Calculated properties

[scalar-relativistic r²SCAN] Na–Ni pair (neutral atoms, isolated), lowest state found, E(AB) − E(A) − E(B) (remark: not checked against measurements): interaction energy (1.6 Å apart) = 2.577 eV, interaction energy (1.8 Å apart) = 0.590 eV, interaction energy (2 Å apart) = -0.558 eV, interaction energy (2.2 Å apart) = -1.112 eV
[scalar-relativistic LDA] Cl–Ge pair (neutral atoms, isolated), lowest state found, E(AB) − E(A) − E(B) (remark: not checked against measurements): interaction energy (1.1 Å apart) = 54.75 eV, interaction energy (1.2 Å apart) = 34.19 eV, interaction energy (1.3 Å apart) = 20.22 eV, interaction energy (1.4 Å apart) = 10.87 eV, interaction energy (1.5 Å apart) = 4.721 eV, interaction energy (1.6 Å apart) = 0.743 eV
[scalar-relativistic CCSD(T)] an isolated pair of neutral Cl and Ir atoms, lowest electronic state found, relative to the separate atoms (remark: not checked against measurements): interaction energy (0.9 Å apart) = 215.2 eV
[scalar-relativistic MP2] V–Br pair (neutral atoms, isolated), lowest state found, E(AB) − E(A) − E(B) (remark: not checked against measurements): interaction energy (0.9 Å apart) = 183.3 eV, interaction energy (1 Å apart) = 114.8 eV, interaction energy (1.1 Å apart) = 74.19 eV, interaction energy (1.2 Å apart) = 47.98 eV, interaction energy (1.3 Å apart) = 30.17 eV, interaction energy (1.4 Å apart) = 18.53 eV